First-principles data

Calculations on tetragonal SnPdNiLaSb (No. 129) with r2SCAN meta-GGA yield a Ni–Sb nearest-neighbor distance of 2.55 Å, a Pd–Sb nearest-neighbor distance of 2.64 Å, a Pd–Sn nearest-neighbor distance of 2.70 Å and a La–Ni nearest-neighbor distance of 3.33 Å.
Calculations on Na2BaSrBr6 (R3) with r²SCAN+rVV10 yield a valence-band separation E_v1 − E_v2 of 0.01 eV.
With r²SCAN shifted to the HSE06 gap, we obtain for orthorhombic NaNpO4H2 (No. 19) a photon energy hν at the 1 per micron onset of direct absorption of 3.97 eV, a calculated energy difference ΔE (absorption onset minus band gap) of 0.04 eV, a photon energy hν at the 10 per micron onset of direct absorption of 4.03 eV, a 589 nm absorption coefficient due to k-conserving transitions of 0.00 per μm and an ideal solar cell efficiency for a 0.5 μm thick absorber with direct absorption only of 0.0 %.
Calculations on Ra5Se4S (Immm) with r²SCAN+rVV10 yield a volume of 38.6 Å^3/atom.
Calculations on orthorhombic CdCuRbF6 (No. 74) with r2SCAN meta-GGA yield a Rb 4p orbital occupancy per atom of 6.0, a centre of gravity of the occupied Rb 4p states with respect to the top of the valence band of -7.19 eV, a Cu 3d orbital occupancy per atom of 8.7, a centre of gravity of the occupied Cu 3d states with respect to the top of the valence band of -3.43 eV, a Cd 4d orbital occupancy per atom of 9.9 and a centre of gravity of the occupied Cd 4d states with respect to the top of the valence band of -5.12 eV.
With r²SCAN+U, we obtain for monoclinic CoCd2Na3O6 (No. 12) a m_e* (DOS) of 10 m₀, a conduction band effective density of states N_c at room temperature of 8.3e+20 cm⁻³, a separation between the lowest conduction band and the next one of the same spin of 1.51 eV, a m_h* of 4.2 m₀, a DOS effective mass m*_DOS (holes) of 6.7 m₀ and a N_v at room temperature of 4.3e+20 cm⁻³.
Calculations on orthorhombic ZnIrMg2 (No. 63) with r2SCAN meta-GGA yield an electronic density of states at the Fermi level N(E_F) of 0.32 per eV per atom.
With r2SCAN meta-GGA, we obtain for LaMg9Al2 (I41/amd) a Re(ε) at 633 nm of -20 and an imaginary part of the dielectric function at 633 nm of 27.
With r2SCAN meta-GGA, we obtain for tetragonal Cr2YSi2 (No. 139) a spectral reflectance R(λ) at 450 nm of 41 %, a spectral reflectance R(λ) at 550 nm of 50 %, a spectral reflectance R(λ) at 633 nm of 54 % and a spectral reflectance R(λ) at 650 nm of 53 %.
With r2SCAN meta-GGA, we obtain for monoclinic Ta3PrO9 (No. 11) (remark: 4f levels left out) a pressure coefficient of the band gap dE_g/dP of 35.0 meV/GPa, a calculated derivative of the band gap with respect to ln V of -5.04 eV, a calculated dE_g^dir/d ln V of -5.40 eV and a B of 144 GPa.
With r²SCAN+rVV10 shifted to the HSE06 gap, we obtain for rhombohedral MgAg2Rb2Cl6 (No. 166) a long-wavelength index of refraction of 1.72, an ε_∞ of 2.94, an index of refraction at 589 nm of 1.75, a birefringence Δn at long wavelengths of 0.050, a Δn at 589 nm of 0.059 and an Abbe value of 33.
With r2SCAN meta-GGA, we obtain for tetragonal W4VNb5 (No. 123) a V spin moment magnitude (with SOC) of 1.43 Bohr magnetons.
Calculations on tetragonal Au3IrY4 (No. 123) with r2SCAN meta-GGA yield a bulk modulus B of 103 GPa.
Calculations on monoclinic Cr2YbK2CsO8 (No. 8) with HSE06 hybrid DFT yield a calculated band gap of 2.26 eV.
Calculations on hexagonal Sn2Zn3PtPd (No. 194) with r2SCAN meta-GGA yield a spectral reflectance R(λ) at 450 nm of 59 %, a spectral reflectance R(λ) at 550 nm of 59 %, a spectral reflectance R(λ) at 633 nm of 62 % and a spectral reflectance R(λ) at 650 nm of 63 %.
Calculations on monoclinic In2PbI2Cl2 (No. 12) with r²SCAN+rVV10 shifted to the HSE06 gap yield a long-wavelength index of refraction of 2.48, an ε_∞ of 6.16, an index of refraction at 589 nm of 2.83, a birefringence Δn at long wavelengths of 0.387, a Δn at 589 nm of 0.668 and a photon energy hν at the 1 per micron onset of direct absorption of 2.03 eV.